DFT results

## ZnMgTe3 (#62), temperature: 600, bands: hse06, carriers: electrons, doping: 19
AMSET without the carriers' screening of phonons (r²SCAN's bands fitted to HSE06's, with spin-orbit coupling) results
n-type carrier mobility at 600 K computed with AMSET: 28 cm²/Vs
AMSET electron mobility along the second-best axis at 600 K: 27 cm²/Vs
polar optical phonon (POP) fraction of intrinsic electron scattering at 600 K: 97 %
electron POP scattering rate at 600 K (undoped crystal): 127.8 per ps
μ_n from AMSET at 600 K and 10¹⁹ electrons/cm³: 24 cm²/Vs
AMSET n-type conductivity at 600 K for n = 10¹⁹ cm⁻³: 38 S/cm

## NaHg6Zn (I-42m)
r²SCAN+rVV10 results
formation enthalpy: 0.00 eV per atom

## Sn4MgPr2 (#62)
GGA-PBEsol results
volume per atom: 26.8 Å³ per atom

## TiMgLa2O6 (#14)
r2SCAN meta-GGA results
net spin moment: 0.00 Bohr magnetons per atom

## Zn13Ba (#226)
r2SCAN meta-GGA results
volume per atom: 16.2 Å³ per atom

## Ti5Si3C (#193)
r2SCAN meta-GGA results
r2SCAN square-wire resistivity ρ (w = 8 nm, T = 300 K, any SOC correction included): 44.7 uOhm cm
Drude momentum relaxation time of electrons at 300 K in r2SCAN, with any spin-orbit coupling correction included: 8.0 fs
r2SCAN Ziman electron-phonon resistivity at 77 K, SOC-corrected where applicable: 8.09 uOhm cm
plasma frequency ω_p (r²SCAN, with any spin-orbit correction): 3.17 eV
r2SCAN phonon-limited temperature coefficient of resistivity α at 300 K with any correction for spin-orbit coupling: 0.390 % per K
electrical resistivity anisotropy ratio (max/min): 2.38

## TiCdO3 (#161)
r²SCANh results
calculated energy band gap: 3.95 eV
experiment: TiCdO3 (phase not stated): band gap 2.8 eV

## Ga2SrP2 (#166)
r2SCAN meta-GGA results
formation enthalpy: -0.79 eV per atom

## ZnB4Se3 (#215)
r2SCAN meta-GGA results
modulus of rigidity (G): 82 GPa
tensile modulus: 186 GPa

## RhLi3 (#62)
r2SCAN meta-GGA results
crystallographic density D_x: 3.61 g cm⁻³
energy relative to competing phases: 34 meV per atom
energy of cohesion: 2.63 eV per atom
N(E_F): 0.42 per eV per atom

## LaTlSe2 (#166), carriers: holes
a model fitted to full electron-phonon transport (PBEsol, on bands fitted to HSE06's) results
p-type PF_max (averaged over directions, model fitted to full electron-phonon matrix elements): 3.4 μW/(cm K²)

## CdAl2SnN4 (Pmn21)
r²SCAN+rVV10 results
net spin moment: 0.00 Bohr magnetons per atom

## SnMgN2 (#115), wavelength: 470, thickness: 500, diameter: 20, bias: 1.2, gap: HSE06, bands: semilocal, hole mobility: 51
AMSET (on r²SCAN's bands) results
remark: with an input set by hand
electron mobility in the photodiode: 1345.4 cm²/Vs

## (201)-oriented AuCaSrSb surface (#129)
r2SCAN meta-GGA results
surface formation energy: 0.57 J/m²

## MoO(OH) (I4/m)
r²SCAN+U results
calculated lowest direct bandgap: 1.47 eV

## Mn3Mg2O8 (#166), temperature: 300
Boltzmann equation in r²SCAN results
remark: without scattering by spins
average lattice thermal conductivity at 300 K from the Boltzmann transport equation with r2SCAN: 22.50 W m⁻¹ K⁻¹
minimum over directions of the r2SCAN lattice thermal conductivity (LTC) at 300 K: 15.9 W m⁻¹ K⁻¹
highest-to-lowest directional ratio of lattice thermal conductivity κ_l at 300 K obtained by solving the BTE with r2SCAN force constants: 1.62